First-principles data

We ran LDA on r2SCAN+rVV10 geometries on a wurtzite-type Al0.75Sc0.25N(0001) capacitor with N-terminated TaN(111) electrodes at zero bias (8 cation layers thick, ordered alloy with minority cations in zigzag chains, rock-salt TaN strained to match the film, abrupt interfaces, single domain) (remark: the same calculation in HSE06 missed its lab check; an electrode reconstructed) and found that its n-type SBH (polarization away from the interface) is 1.54 eV, its n-type SBH (polarization into the interface) is 1.92 eV, its hole Schottky barrier height with polarization pointing away from the interface is 2.12 eV and its E_F − E_V at the interface that the polarisation points towards is 1.74 eV.
When an isolated pair of neutral B and Pd atoms (lowest electronic state found, relative to the separate atoms) is calculated with scalar-relativistic ωB97M-V (remark: not checked against measurements), the interatomic potential energy U(r) at r = 0.4 Å is 902.1 eV, the interatomic potential energy U(r) at r = 0.45 Å is 653.8 eV, the interatomic potential energy U(r) at r = 0.5 Å is 486.5 eV, the interatomic potential energy U(r) at r = 0.6 Å is 282.5 eV, the interatomic potential energy U(r) at r = 0.7 Å is 164.7 eV and the interatomic potential energy U(r) at r = 0.8 Å is 92.83 eV.
We ran PBE0-D3(BJ)//ωB97X-D3(BJ) on the gas-phase dissociative ionization e⁻ + CoMe2 → CoMe + CH3⁺ + 2 e⁻ (remark: not checked against measurements) and found that its thermodynamic threshold (T = 0 K) is 12.11 eV.
We ran LC-ωPBE-D3(BJ)/SMD//B3LYP-D4 with no outer waters and a literature proton hydration energy on the aqueous half-reaction [MoO2Cl2(H2O)2] + e⁻ ⇌ [MoOCl2(OH)2(H2O)]⁻ (remark: the same calculation in ωB97M-V/SMD missed its lab check; the method's mean absolute error on like measurements is 0.44 V) and found that its standard reduction potential on the SHE scale is 0.51 V.
When the short-circuited W(110)/Pca2_1-Hf0.5Zr0.5O2(001)/W(110) heterostructure (8 cation planes thick, ordered alloy, bcc W strained to fit the film, abrupt single-domain model, polarization counted from cubic fluorite, with 1/2 O removed and 1/2 F added for each outermost cation at its top interface, polarized toward the top interface, planes counted from the interface that the polarization points away from) is calculated with r2SCAN+rVV10 (remark: not checked against measurements), the mean Bader charge per cation in cation plane 7 is 2.66 e and the mean Bader charge per cation in cation plane 8 is 2.23 e.
We ran r2SCAN-D4//ωB97X-D3(BJ) on the gas-phase ion-pair formation e⁻ + MgEt(NH2) → Mg(NH2)⁻ + C2H5⁺ + e⁻ (remark: not checked against measurements) and found that its thermodynamic threshold (T = 0 K) is 9.47 eV.
When SiO adsorbed on Al/Ir-terminated IrAl(110) is calculated with rev-vdW-DF2 (remark: this method missed its lab check; a pose that displaces a surface atom is lower), the ΔE_ads (negative for stable adsorption) is -2.78 eV and the formation energy relative to H2O(g), SiH4(g) and H2(g) is -1.47 eV.
When the (V_O + Si_Hf) complex in monoclinic HfO2 in P2_1/c, no. 14 (charge -1, spin 1/2, on the O site with 3 Hf at a mean 2.08 Å, about C1 symmetry, nucleus: Hf with 6 O at 2.02 to 2.27 Å and 1 Si at 2.75 Å, 2.75 Å from the atom with the most spin) is calculated with PBEsol on HSE06 geometries, the integrated spin magnetization in the atom's Voronoi volume is 0.136 electrons.
When one NH3 molecule in amorphous C96H54 (a-C:H, [H] = 36 at.%) (at one cell's bottleneck, in a ring of 27 C atoms, centred 1.45 Å from the nearest atom of the undisturbed glass, closest contact H to H 1.68 Å, at the transition state) is calculated with r2SCAN+rVV10 (remark: the glass is a bond-switching model; for the intact gas, which may also react with the glass), the maximum guest harmonic frequency in the frozen-host approximation is 3650 cm⁻¹, the 2nd highest harmonic vibrational wavenumber of the guest in the rigid glass is 3580 cm⁻¹, the 3rd largest harmonic wavenumber of the guest species with the host immobilized is 3480 cm⁻¹, the 4th highest harmonic vibrational wavenumber of the guest in the rigid glass is 1630 cm⁻¹, the 5th highest harmonic vibrational wavenumber of the guest in the rigid glass is 1620 cm⁻¹ and the 6th highest harmonic vibrational wavenumber of the guest in the rigid glass is 1110 cm⁻¹.
We ran rev-vdW-DF2//r2SCAN+rVV10 on an inhibitor layer of trimethylamine (bound by NMe3 → C3H8N* + ½ H2) on clean (110) facet of W (A = 1.48 nm² per cell) (remark: r2SCAN+rVV10 missed its lab check on layers' densities and losses; its electronic state is in doubt) and found that its differential reaction energy per molecule between coverages of 1.3 and 2 nm⁻² is -0.94 eV, its differential reaction energy per molecule between coverages of 2 and 2.7 nm⁻² is -1.02 eV, its differential reaction energy per molecule between coverages of 2.7 and 3.4 nm⁻² is -0.17 eV and its differential reaction energy per molecule between coverages of 3.4 and 4 nm⁻² is 0.12 eV.
When the addition reaction CrO2Cl2 + HCl → CrO(OH)Cl3 in the gas phase is calculated with PW6B95-D3(BJ) on a saddle from the learned potential OrbMol-v2 (remark: not checked against measurements; DFT didn't confirm this saddle), the singlet TS electronic energy with respect to the isolated reactants is 110.3 kJ/mol.
We ran LAK on r2SCAN geometries on an O atom (bonded to 3 In and 1 Ga; 3.35 Å from the defect) at interstitial H (charge +1; as a hydroxyl; nearest metals In at 2.5 Å, In at 2.8 Å, In at 2.9 Å, In at 3.1 Å and In at 3.1 Å) in amorphous In-Ga-Zn oxide (In:Ga:Zn = 3:1:1) (remark: such values missed their lab check; a learned potential made the glass) and found that its nuclear quadrupole coupling constant C_Q of ¹⁷O is 2.88 MHz.
When a single Al_Sc defect 2.6 Å beneath the Sc-terminated ScSi(010) surface (axes c < a < b) is calculated with RPBE on rescaled rev-vdW-DF2 geometries (remark: the same calculation in rev-vdW-DF2 missed its lab check on pure metals; reference state: run without spin, though it may be magnetic), the E_seg (vs. equivalent site 4.8 Å deep, negative when this site is preferred) is 0.02 eV.
When SiCl4 adsorbed on hydrogen-terminated silicon (110) surface with one H atom on each topmost Si (A = 1.25 nm² per cell) is calculated with transition-state theory on optB88-vdW//r2SCAN+rVV10 (remark: not checked against measurements), the log10 of the molecular desorption rate constant in s⁻¹ at 150 °C is 11.9, the log10 of the molecular desorption rate constant in s⁻¹ at 250 °C is 12.6 and the log10 of the molecular desorption rate constant in s⁻¹ at 350 °C is 13.1.
We ran r2SCAN-D4//ωB97X-D3(BJ) on gaseous InCp (name: (cyclopentadienyl)indium) (remark: not checked against measurements) and found that its IE_v is 8.40 eV and its adiabatic ionisation energy is 7.81 eV.
When the intrinsic stacking fault (ISF) on (111) in Cu in Fm-3m, no. 225 (ε_⊥ = −3% (tension positive), energies as enthalpies at the resulting constant normal stress) is calculated with DFT-r2SCAN (remark: rough), the dilatation normal to the fault plane is 0.01 Å.